Compound; Symmetry; Method; Result
NaSr₂Co₈Al₆Si₂; No. 123; r2SCAN; "ρ 4.74 g/cm3; energy above the convex hull of competing phases 26 meV/atom; cohesive energy of the solid 4.31 eV atom⁻¹; density of states at the Fermi energy 0.31 per eV per atom"
Co2MnS4; Fd-3m; r2SCAN; formation energy per atom -0.68 eV atom⁻¹
In₃GaO₆; No. 148; HSE06; formation energy per atom -1.69 eV atom⁻¹
ZnBeS2; Pmc21; r2SCAN+rVV10; formation energy per atom -1.08 eV atom⁻¹
Sc₂Hf₃B₂C₄; No. 194; r2SCAN; formation energy per atom -0.91 eV atom⁻¹
RbTi3N4; P21/m; r2SCAN; "ρ 3.67 g/cm3; energy above the convex hull of competing phases 11 meV/atom; cohesive energy of the solid 5.75 eV atom⁻¹; density of states at the Fermi energy 0.28 per eV per atom"
K₂InCr₂HfSe₈; No. 12; r2SCAN; "ρ 4.68 g/cm3; energy above the convex hull of competing phases 33 meV/atom; cohesive energy of the solid 3.79 eV atom⁻¹; density of states at the Fermi energy 0.44 per eV per atom"
Cu₄GeSe₄; No. 160; r2SCAN; "ρ 5.92 g/cm3; energy above the convex hull of competing phases 88 meV/atom; cohesive energy of the solid 3.47 eV atom⁻¹; density of states at the Fermi energy 0.20 per eV per atom"